CsSnPBr6 (space group P312) was studied in hybrid DFT (HSE06), where its computed band gap equals 3.00 eV.
tetragonal In2Ni5Co (space group I4/mmm, tetragonal) was studied in DFT (r2SCAN), where its computed band gap equals 0.00 eV.
rhombohedral CdSiBr6 (space group R-3, rhombohedral) was studied in AM05, where its computed band gap equals 1.24 eV.
rhombohedral Al2W5C3 (space group R-3m, rhombohedral) (under an applied pressure of 15 GPa) was studied in DFT (PBEsol), where its computed band gap equals 0.00 eV.